Ru2FeAl (Fm-3m), +1.6% biaxial strain in the (110) plane, other dimensions held
functional: r²SCAN
remark: not the ground state
net moment: 0.81 μB per atom

Na2NiCl5 (I4mm)
functional: HISS
remark: doubtful: it relaxed to a cell whose proportions differ from the given one's by over 8%
net moment: 0.12 μB per atom

Sc2Ni9Ga (P4/mmm)
functional: HSE06
net moment: 0.25 μB per atom

TiWCo9Cu (R3m), +1.5% uniaxial strain along [1-100], other dimensions held
functional: GGA-PBEsol
net moment: 0.75 μB per atom